Relaxed structures from a DFT study of interstitial H near the interface of Al2O3 on Ge(001)

They can include metastable forms and reference structures, such as a clean host or a free molecule. Learned potentials proposed many of the starting structures, and made any amorphous part.

A periodic cell (Al52Ge96H5O90, net moment 1 μB), relaxed in r2SCAN:
243
Lattice="11.3521 0 0 0 11.3521 0 0.9681 0.4424 29.8057" pbc="T T T"
O 8.558 8.738 0.081
Ge 4.439 4.254 0.412
Ge 2.175 1.98 0.527
Ge 5.036 10.539 0.47
Ge 7.473 1.411 0.723
Ge 10.595 4.837 0.775
Ge 1.065 6.524 0.816
Ge 7.494 7.438 0.851
Ge 9.911 9.707 0.893
Ge 3.304 0.227 1.895
Ge 5.951 2.926 1.915
Ge 0.312 2.958 1.89
Ge 3.087 5.712 1.929
Ge 5.86 8.773 2.014
Ge 8.848 5.819 2.125
Ge 0.241 8.444 2.103
Ge 8.78 0.045 2.208
Ge 4.469 7.22 3.34
Ge 1.765 10.057 3.273
Ge 10.285 1.54 3.406
Ge 1.758 4.264 3.437
Ge 7.326 4.376 3.382
Ge 4.609 1.547 3.472
Ge 10.183 7.202 3.641
Ge 7.351 9.983 3.57
Ge 0.359 0.102 4.786
Ge 8.782 2.939 4.795
Ge 5.929 5.821 4.792
Ge 3.076 8.614 4.797
Ge 5.969 0.113 4.909
Ge 3.159 2.914 4.89
Ge 0.322 5.709 4.867
Ge 8.776 8.622 4.997
Ge 4.514 10.02 6.244
Ge 1.731 1.497 6.287
Ge 7.402 1.538 6.29
Ge 10.209 4.331 6.253
Ge 4.551 4.389 6.259
Ge 1.697 7.19 6.268
Ge 7.337 7.173 6.314
Ge 10.257 10.083 6.272
Ge 8.83 0.128 7.699
Ge 0.274 2.926 7.674
Ge 5.961 2.963 7.68
Ge 3.125 5.782 7.682
Ge 8.804 5.756 7.679
Ge 0.274 8.612 7.678
Ge 5.931 8.632 7.688
Ge 3.137 11.429 7.694
Ge 4.551 1.522 9.108
Ge 10.231 1.538 9.126
Ge 1.696 4.361 9.099
Ge 7.399 4.351 9.1
Ge 4.526 7.212 9.096
Ge 10.2 7.195 9.115
Ge 1.697 10.029 9.084
Ge 7.378 10.049 9.099
Ge 3.079 2.903 10.515
Ge 8.799 2.941 10.534
Ge 5.982 5.803 10.462
Ge 11.642 5.787 10.538
Ge 3.093 8.618 10.496
Ge 8.775 8.62 10.53
Ge 6 11.491 10.542
Ge 11.668 11.467 10.499
Ge 4.551 4.371 11.811
Ge 10.242 4.326 11.948
Ge 4.501 10.058 11.87
Ge 10.22 10.09 11.88
Ge 1.677 1.498 12.01
Ge 7.428 1.544 12.013
Ge 7.339 7.193 11.954
Ge 1.69 7.251 11.967
Ge 3.168 5.759 13.245
Ge 5.926 3.028 13.302
Ge 8.817 5.76 13.317
Ge 5.861 8.652 13.299
Ge 11.617 8.749 13.348
Ge 3.134 11.413 13.392
Ge 8.941 11.491 13.409
Ge 11.543 2.848 13.454
Ge 1.793 4.301 14.632
Ge 7.341 10.08 14.601
Ge 4.643 1.481 14.721
Ge 4.465 7.192 14.745
Ge 10.182 7.288 14.673
Ge 7.441 4.312 14.771
Ge 1.634 10.143 14.916
Ge 10.121 1.604 15.138
Ge 11.753 5.868 15.824
Ge 6.447 0.494 15.976
Ge 6.253 6.05 15.981
Ge 8.556 8.567 16.014
Ge 3.102 2.787 16.093
Ge 2.772 8.351 16.141
Ge 7.956 2.461 16.347
Ge 0.563 0.433 16.561
O 7.456 7.236 16.674
O 1.477 7.058 16.818
H 11.035 5.18 16.999
O 1.763 1.907 17.087
O 6.373 3.153 17.378
O 9.11 9.487 17.368
H 5.935 11.507 17.362
O 3.576 9.109 17.464
O 3.573 3.55 17.64
O 5.766 5.852 17.716
O 8.71 2.337 18.042
O 11.7 11.012 18.092
O 6.479 9.162 18.186
Al 5.243 4.224 18.379
Al 6.604 7.351 18.522
Al 1.841 3.147 18.557
Al 0.985 6.766 18.573
Al 4.783 9.177 18.673
O 1.68 5.095 18.802
Al 7.048 2.425 18.955
O 11.412 3.063 18.982
Al 8.347 9.374 18.968
O 5.767 1.304 19.223
O 1.266 8.329 19.194
O 10.747 6.216 19.327
O 8.137 7.58 19.382
Al 11.695 9.784 19.376
Al 9.866 2.226 19.52
O 5.069 7.686 19.573
O 6.627 3.96 19.75
O 4.369 4.779 19.818
O 10.058 9.174 19.83
O 4.455 10.402 19.91
Al 11.197 4.586 20.024
O 7.708 10.661 20.028
O 2.49 3.021 20.218
Al 6.025 11.298 20.186
O 8.111 1.887 20.317
Al 2.707 4.937 20.313
Al 9.781 7.445 20.309
O 10.262 0.711 20.565
O 9.756 3.753 20.669
O 1.358 10.708 20.693
Al 5.614 4.444 21.125
O 2.96 6.589 21.061
Al 3.098 10.492 21.071
Al 8.535 0.327 21.329
O 1.06 4.977 21.276
Al 4.524 7.512 21.256
Al 11.625 0.452 21.649
Al 8.372 3.14 21.562
O 5.649 6.138 21.707
O 11.178 7.406 21.714
O 8.776 6.991 21.808
Al 2.716 2.415 21.866
Al 1.403 6.629 21.906
O 3.452 0.678 22
O 3.519 9.015 22.002
O 6.278 11.542 21.962
O 4.552 3.329 22.066
O 6.251 8.534 22.109
O 0.973 1.906 22.329
Al 7.072 6.999 22.273
O 7.244 4.204 22.365
O 8.76 1.696 22.556
O 8.506 10.363 22.674
Al 4.922 0.633 23.013
Al 10.041 7.136 23.035
Al 6.77 9.887 23.108
O 11.285 10.922 23.169
O 2.567 3.271 23.512
O 1.769 6.696 23.565
Al 4.283 3.498 23.808
Al 3.863 9.111 23.756
O 7.391 6.45 23.945
O 5.126 10.426 23.856
Al 9.771 10.273 23.959
Al 0.896 2.693 24.053
Al 7.111 4.609 24.105
O 10.401 5.812 24.189
O 10 8.483 24.169
Al 8.869 1.832 24.255
O 4.867 1.865 24.287
O 10.295 2.888 24.396
O 4.455 7.639 24.373
O 7.377 2.752 24.641
O 5.306 4.77 24.583
O 2.608 10.066 24.646
Al 1.06 10.956 24.583
Al 12.145 5.959 24.695
O 7.147 9.124 24.836
O 9.052 11.586 24.998
O 1.328 1.274 25.098
O 12.163 4.268 25.185
Al 10.012 4.413 25.343
Al 4.885 6.388 25.441
Al 7.659 7.473 25.367
O 8.217 4.743 25.64
O 11.243 10.084 25.597
Al 10.711 8.296 25.928
Al 5.229 1.373 25.955
O 12.007 7.033 26.089
O 6.626 11.706 26.159
Al 7.481 3.279 26.339
Al 6.454 9.949 26.293
O 9.055 7.657 26.413
Al 3.254 10.185 26.379
O 3.757 0.626 26.454
O 6.351 6.876 26.456
O 2.766 3.18 26.668
O 3.691 5.965 26.678
Al 8.446 11.657 26.748
Al 2.165 1.5 26.842
O 5.786 2.896 26.852
O 4.889 9.611 26.939
O 8.519 2.114 27.01
Al 12.205 3.864 26.966
O 10.403 4.025 27.031
O 2.734 8.568 26.973
O 1.734 11.016 27.248
Al 2.072 6.932 27.257
O 7.951 9.962 27.336
Al 11.321 10.566 27.465
O 11.961 2.208 27.552
Al 3.296 4.516 27.625
O 10.037 11.735 27.583
O 10.746 8.904 27.659
Al 10.166 2.254 27.828
H 5.496 3.047 27.767
O 1.649 5.183 27.834
Al 9.02 8.67 27.981
Al 6.447 6.807 28.268
Al 3.875 8.605 28.44
O 6.41 5.152 28.838
O 2.695 1.397 28.942
O 8.017 7.477 28.907
H 5.626 10.445 28.922
O 2.514 7.346 28.967
O 5.224 7.708 29.016
Al 2.183 11.079 29.033
O 4.105 3.867 29.115
H 10.957 5.043 29.211
O 11.817 10.795 29.325
O 9.628 2.573 29.481
O 3.335 9.929 29.451
O 7.296 0.76 29.677

A periodic cell (Al52Ge96H5O90, net moment 1 μB), relaxed in r2SCAN:
243
Lattice="11.3521 0 0 0 11.3521 0 0.9681 0.4424 29.8057" pbc="T T T"
O 8.517 8.708 0.047
Ge 5.044 10.601 0.433
Ge 2.082 1.931 0.522
Ge 4.353 4.255 0.453
Ge 7.495 1.439 0.69
Ge 10.56 4.889 0.828
Ge 1.068 6.574 0.82
Ge 7.447 7.421 0.831
Ge 9.856 9.701 0.872
Ge 3.349 0.306 1.894
Ge 0.294 2.999 1.911
Ge 5.992 2.983 1.881
Ge 3.054 5.746 1.975
Ge 5.827 8.798 1.965
Ge 0.227 8.495 2.089
Ge 8.76 0.061 2.196
Ge 8.827 5.879 2.166
Ge 1.768 10.123 3.245
Ge 4.473 7.254 3.339
Ge 10.286 1.54 3.4
Ge 7.333 4.407 3.398
Ge 4.639 1.621 3.474
Ge 1.751 4.279 3.465
Ge 7.328 9.992 3.546
Ge 10.197 7.252 3.655
Ge 0.36 0.123 4.79
Ge 8.789 2.953 4.788
Ge 5.925 5.849 4.797
Ge 3.071 8.658 4.772
Ge 5.972 0.138 4.896
Ge 3.166 2.942 4.908
Ge 0.314 5.738 4.878
Ge 8.767 8.661 4.996
Ge 4.51 10.051 6.237
Ge 1.733 1.517 6.294
Ge 7.409 1.555 6.284
Ge 10.206 4.35 6.257
Ge 4.553 4.423 6.271
Ge 1.7 7.23 6.257
Ge 7.341 7.199 6.316
Ge 10.254 10.111 6.277
Ge 8.827 0.149 7.703
Ge 0.275 2.947 7.678
Ge 5.963 2.978 7.675
Ge 3.119 5.814 7.678
Ge 8.799 5.773 7.684
Ge 0.267 8.63 7.674
Ge 5.927 8.655 7.684
Ge 3.136 11.446 7.701
Ge 4.556 1.539 9.11
Ge 10.232 1.554 9.13
Ge 1.698 4.385 9.099
Ge 7.396 4.363 9.104
Ge 4.526 7.232 9.097
Ge 10.203 7.21 9.117
Ge 1.692 10.041 9.087
Ge 7.379 10.066 9.101
Ge 3.075 2.915 10.51
Ge 8.798 2.953 10.539
Ge 5.976 5.814 10.462
Ge 11.639 5.797 10.542
Ge 3.09 8.63 10.499
Ge 8.771 8.628 10.528
Ge 5.997 11.501 10.544
Ge 11.664 11.478 10.502
Ge 4.548 4.378 11.812
Ge 4.501 10.067 11.875
Ge 10.217 10.097 11.884
Ge 1.676 1.508 12.011
Ge 7.428 1.55 12.016
Ge 10.242 4.335 11.954
Ge 7.338 7.201 11.955
Ge 1.69 7.259 11.972
Ge 5.926 3.034 13.303
Ge 3.164 5.761 13.251
Ge 8.811 5.762 13.318
Ge 5.857 8.652 13.299
Ge 11.616 8.753 13.354
Ge 3.128 11.416 13.39
Ge 8.935 11.493 13.418
Ge 11.537 2.849 13.458
Ge 1.788 4.3 14.637
Ge 7.336 10.073 14.608
Ge 4.645 1.48 14.714
Ge 10.181 7.287 14.675
Ge 7.452 4.303 14.778
Ge 4.468 7.19 14.75
Ge 1.643 10.138 14.923
Ge 10.124 1.6 15.151
Ge 11.745 5.862 15.829
Ge 6.436 0.484 15.981
Ge 6.257 6.042 15.98
Ge 8.558 8.562 16.02
Ge 3.103 2.779 16.087
Ge 2.775 8.34 16.149
Ge 7.957 2.441 16.358
Ge 0.568 0.417 16.567
O 7.46 7.227 16.681
O 1.472 7.049 16.826
H 11.026 5.176 17.004
O 1.772 1.89 17.086
O 6.383 3.127 17.384
O 9.12 9.471 17.379
H 5.901 11.487 17.357
O 3.584 9.092 17.475
O 3.582 3.536 17.637
O 5.774 5.837 17.715
O 8.718 2.312 18.056
O 11.716 10.995 18.102
O 6.495 9.151 18.2
Al 5.255 4.208 18.374
Al 6.619 7.335 18.523
Al 1.853 3.126 18.553
Al 0.994 6.752 18.579
Al 4.798 9.163 18.676
O 1.687 5.077 18.806
Al 7.062 2.409 18.97
O 11.426 3.042 18.98
Al 8.359 9.358 18.98
O 5.781 1.289 19.247
O 1.281 8.31 19.212
O 10.759 6.2 19.335
O 8.147 7.562 19.398
Al 11.707 9.767 19.385
Al 9.881 2.208 19.524
O 5.083 7.669 19.574
O 6.648 3.957 19.739
O 4.383 4.762 19.815
O 10.072 9.155 19.842
O 4.472 10.382 19.919
Al 11.218 4.568 20.019
O 7.727 10.645 20.047
O 2.505 2.998 20.214
Al 6.043 11.279 20.202
O 8.123 1.874 20.339
Al 2.721 4.915 20.311
Al 9.795 7.426 20.323
O 10.28 0.695 20.572
O 9.78 3.735 20.671
O 1.37 10.689 20.705
Al 5.638 4.431 21.112
O 2.974 6.565 21.064
Al 3.11 10.467 21.073
O 1.076 4.953 21.278
Al 4.534 7.488 21.252
Al 8.562 11.665 21.344
Al 8.406 3.126 21.578
Al 11.639 0.438 21.661
O 5.664 6.121 21.709
O 11.19 7.378 21.727
O 8.798 6.967 21.824
Al 2.736 2.382 21.856
Al 1.416 6.605 21.906
O 3.466 0.649 22.005
O 4.601 3.288 22.037
O 3.531 8.99 22.005
O 6.29 11.51 21.984
O 6.27 8.514 22.128
O 0.994 1.89 22.342
Al 7.092 6.978 22.275
O 7.282 4.206 22.362
O 8.807 1.686 22.571
O 8.53 10.352 22.695
Al 4.929 0.602 23.03
Al 10.063 7.106 23.057
Al 6.787 9.879 23.111
O 11.301 10.92 23.189
O 2.613 3.248 23.49
O 1.773 6.674 23.564
Al 4.329 3.47 23.766
Al 3.866 9.088 23.759
O 5.131 10.396 23.873
O 7.415 6.44 23.953
Al 9.791 10.264 23.991
Al 0.942 2.689 24.063
Al 7.136 4.596 24.104
O 10.421 5.783 24.238
O 10.026 8.461 24.183
O 4.869 1.839 24.288
Al 8.893 1.837 24.273
O 10.321 2.901 24.431
O 4.424 7.614 24.401
O 5.323 4.763 24.541
O 7.389 2.747 24.625
Al 1.08 10.959 24.599
Al 0.823 5.921 24.706
O 2.615 10.043 24.661
O 7.16 9.135 24.849
O 9.048 11.589 25.02
O 1.369 1.275 25.124
O 0.951 4.241 25.197
Al 9.968 4.403 25.393
Al 4.883 6.348 25.43
Al 7.663 7.48 25.364
O 11.244 10.081 25.596
O 8.18 4.718 25.69
Al 10.747 8.259 25.936
Al 5.212 1.428 25.991
O 12.084 7.012 26.096
O 6.616 0.397 26.208
Al 7.358 3.251 26.347
Al 6.465 9.98 26.299
O 6.34 6.885 26.436
O 9.066 7.626 26.41
Al 3.281 10.16 26.381
O 3.764 0.611 26.471
O 3.783 5.757 26.717
O 5.617 3.026 26.798
Al 8.437 11.686 26.772
Al 2.203 1.471 26.904
O 2.837 3.185 26.857
O 8.487 2.154 27.029
Al 0.991 3.817 26.953
O 10.492 4.014 27.025
O 2.832 8.498 26.969
O 4.916 9.63 26.973
Al 2.207 6.86 27.231
O 7.96 9.957 27.343
O 1.744 10.952 27.252
Al 11.3 10.564 27.447
Al 4.25 4.093 27.469
O 10.043 0.416 27.569
O 11.998 2.188 27.565
O 10.739 8.894 27.651
Al 10.185 2.289 27.802
O 1.479 5.266 27.884
Al 9.01 8.629 27.969
Al 6.389 6.801 28.231
Al 3.928 8.597 28.462
O 5.906 5.118 28.593
H 1.986 5.045 28.673
O 8.012 7.363 28.888
H 5.555 10.561 28.887
O 2.669 1.307 28.967
O 2.631 7.245 28.968
Al 2.151 10.994 29.037
O 5.32 7.802 29.072
O 3.998 3.711 29.34
H 10.921 5.045 29.273
O 11.779 10.771 29.309
O 9.664 2.603 29.467
O 3.304 9.864 29.491
O 7.342 0.772 29.637

A periodic cell (Al52Ge96H5O90, charge +1), relaxed in r2SCAN:
243
Lattice="11.3521 0 0 0 11.3521 0 0.9681 0.4424 29.8057" pbc="T T T"
O 8.528 8.73 0.064
Ge 5.009 10.586 0.434
Ge 2.044 1.957 0.534
Ge 4.389 4.268 0.5
Ge 7.464 1.438 0.703
Ge 10.571 4.894 0.754
Ge 1.054 6.561 0.82
Ge 7.459 7.443 0.839
Ge 9.874 9.706 0.873
Ge 3.347 0.325 1.908
Ge 0.28 3.046 1.924
Ge 5.974 2.96 1.933
Ge 3.059 5.77 1.969
Ge 5.838 8.815 1.98
Ge 8.84 5.869 2.131
Ge 0.228 8.485 2.092
Ge 8.761 0.062 2.183
Ge 1.746 10.133 3.234
Ge 4.469 7.275 3.34
Ge 10.27 1.557 3.388
Ge 7.333 4.426 3.393
Ge 4.634 1.608 3.508
Ge 1.758 4.309 3.467
Ge 10.186 7.241 3.644
Ge 7.337 10.006 3.552
Ge 0.354 0.148 4.784
Ge 8.796 2.982 4.79
Ge 5.928 5.871 4.794
Ge 3.081 8.696 4.771
Ge 5.982 0.141 4.914
Ge 3.16 2.955 4.913
Ge 0.317 5.753 4.879
Ge 8.77 8.658 4.99
Ge 1.698 7.253 6.245
Ge 4.518 10.065 6.249
Ge 1.729 1.531 6.291
Ge 7.415 1.573 6.282
Ge 4.555 4.439 6.264
Ge 10.216 4.367 6.261
Ge 7.341 7.212 6.317
Ge 10.251 10.119 6.264
Ge 8.838 0.167 7.699
Ge 0.279 2.961 7.678
Ge 5.975 3.002 7.673
Ge 3.128 5.844 7.672
Ge 8.805 5.79 7.68
Ge 0.275 8.655 7.673
Ge 5.933 8.666 7.688
Ge 3.139 11.465 7.697
Ge 4.56 1.557 9.1
Ge 10.239 1.571 9.129
Ge 1.702 4.405 9.088
Ge 7.408 4.382 9.102
Ge 10.206 7.228 9.109
Ge 4.533 7.25 9.1
Ge 1.702 10.06 9.084
Ge 7.384 10.083 9.093
Ge 6.006 0.171 10.538
Ge 3.091 2.944 10.505
Ge 8.805 2.97 10.535
Ge 5.987 5.832 10.459
Ge 11.647 5.819 10.535
Ge 3.097 8.649 10.497
Ge 8.782 8.652 10.525
Ge 11.673 11.496 10.496
Ge 4.561 4.399 11.811
Ge 10.25 4.353 11.944
Ge 7.347 7.219 11.948
Ge 4.509 10.085 11.866
Ge 10.229 10.116 11.877
Ge 1.686 1.526 11.998
Ge 7.436 1.567 12.011
Ge 1.697 7.276 11.966
Ge 3.174 5.782 13.244
Ge 5.933 3.048 13.298
Ge 8.825 5.784 13.314
Ge 5.869 8.675 13.295
Ge 11.622 8.771 13.344
Ge 11.554 2.87 13.448
Ge 3.141 11.439 13.385
Ge 8.949 11.513 13.405
Ge 1.803 4.317 14.629
Ge 7.354 10.094 14.596
Ge 4.654 1.498 14.714
Ge 4.473 7.211 14.742
Ge 10.192 7.308 14.671
Ge 7.45 4.328 14.764
Ge 1.642 10.158 14.908
Ge 10.13 1.622 15.134
Ge 11.763 5.883 15.817
Ge 6.455 0.504 15.968
Ge 6.26 6.061 15.974
Ge 8.562 8.578 16.013
Ge 3.11 2.795 16.087
Ge 2.777 8.362 16.139
Ge 7.952 2.476 16.347
Ge 0.57 0.439 16.556
O 7.465 7.242 16.666
O 1.491 7.064 16.813
H 11.04 5.197 16.99
O 1.771 1.91 17.074
O 6.379 3.143 17.371
O 9.114 9.495 17.368
H 5.947 11.527 17.359
O 3.581 9.119 17.461
O 3.583 3.548 17.635
O 5.778 5.848 17.708
O 8.713 2.331 18.036
O 11.711 11.008 18.082
O 6.483 9.157 18.185
Al 5.251 4.221 18.375
Al 6.61 7.346 18.52
Al 1.845 3.14 18.552
Al 0.994 6.759 18.57
Al 4.788 9.17 18.672
O 1.686 5.086 18.795
Al 7.051 2.409 18.952
O 11.417 3.053 18.973
Al 8.353 9.366 18.968
O 5.773 1.283 19.218
O 1.274 8.322 19.189
O 10.755 6.207 19.324
O 8.143 7.572 19.38
Al 11.7 9.777 19.367
Al 9.873 2.215 19.511
O 5.073 7.674 19.566
O 6.628 3.945 19.741
O 4.373 4.768 19.814
O 10.065 9.164 19.828
O 4.459 10.385 19.916
Al 11.201 4.576 20.018
O 7.71 10.646 20.033
O 2.494 3.007 20.213
Al 6.027 11.283 20.191
O 8.117 1.87 20.312
Al 2.71 4.923 20.308
Al 9.787 7.434 20.308
O 10.271 0.694 20.553
O 9.761 3.739 20.663
O 1.362 10.691 20.691
Al 5.616 4.425 21.118
O 2.962 6.574 21.057
Al 3.099 10.469 21.074
Al 4.527 7.492 21.245
O 1.064 4.961 21.273
Al 8.552 11.66 21.319
Al 11.629 0.434 21.643
Al 8.381 3.122 21.556
O 5.65 6.118 21.706
O 11.182 7.388 21.715
O 8.779 6.972 21.808
Al 2.718 2.395 21.86
Al 1.407 6.612 21.905
O 3.448 0.656 22.005
O 3.523 8.99 22.006
O 6.271 11.515 21.971
O 4.557 3.308 22.062
O 6.246 8.512 22.117
O 0.974 1.887 22.327
Al 7.075 6.979 22.27
O 7.248 4.183 22.356
O 8.781 1.675 22.545
O 8.507 10.342 22.671
Al 4.915 0.603 23.019
Al 10.046 7.109 23.033
Al 6.769 9.871 23.102
O 11.284 10.899 23.165
O 2.572 3.247 23.511
O 1.772 6.676 23.566
Al 4.287 3.474 23.801
Al 3.867 9.072 23.76
O 7.389 6.424 23.944
O 5.123 10.399 23.87
Al 0.9 2.671 24.046
Al 9.771 10.243 23.952
Al 7.112 4.587 24.091
Al 8.88 1.804 24.243
O 10.41 5.785 24.194
O 10.003 8.454 24.17
O 4.861 1.839 24.293
O 10.304 2.864 24.403
O 4.44 7.608 24.418
O 7.379 2.718 24.618
O 5.31 4.736 24.594
O 2.606 10.032 24.646
Al 1.061 10.924 24.572
Al 0.803 5.929 24.696
O 7.145 9.095 24.837
O 9.052 11.559 24.995
O 1.335 1.246 25.09
O 0.836 4.24 25.195
Al 10.011 4.391 25.343
Al 7.652 7.444 25.365
Al 4.88 6.342 25.466
O 8.214 4.71 25.633
O 11.244 10.054 25.593
Al 10.714 8.258 25.923
Al 5.22 1.337 25.952
O 12.019 6.995 26.101
O 6.621 11.676 26.165
Al 7.48 3.239 26.306
Al 6.448 9.918 26.29
O 9.053 7.617 26.408
Al 3.25 10.148 26.372
O 3.751 0.594 26.466
O 6.35 6.845 26.469
O 2.788 3.14 26.727
O 3.717 5.908 26.743
Al 8.441 11.627 26.739
Al 2.15 1.464 26.814
O 5.789 2.862 26.863
O 8.514 2.089 27.003
Al 12.21 3.843 26.972
O 10.408 4.008 27.032
O 2.738 8.534 26.986
O 4.886 9.589 26.955
O 1.725 10.982 27.24
Al 2.087 6.892 27.27
O 7.942 9.928 27.339
Al 11.304 10.535 27.446
O 11.957 2.179 27.538
O 10.027 11.711 27.582
Al 3.302 4.463 27.705
O 10.736 8.871 27.654
Al 10.162 2.234 27.811
H 5.656 2.868 27.821
O 1.654 5.145 27.872
Al 9.008 8.625 27.965
Al 6.414 6.782 28.276
Al 3.891 8.594 28.444
O 6.219 5.12 28.826
O 8.012 7.414 28.907
H 5.559 10.533 28.881
O 2.648 1.345 28.982
O 2.552 7.308 28.978
Al 2.159 11.022 29.016
O 5.256 7.745 29.053
H 10.933 5.061 29.199
O 3.953 3.783 29.343
O 11.795 10.763 29.309
O 9.63 2.583 29.464
O 3.325 9.902 29.469
O 7.258 0.824 29.65
